Computed values

RuAl (Pm-3m, cubic), Ti_Al-C_i pair, CsCl structure type, 108-site supercell model, r = 4.52 Å, 1 common host neighbor, C next to 2 Al and 4 Ru
functional: r²SCAN
minimum C-Al distance: 1.92 Å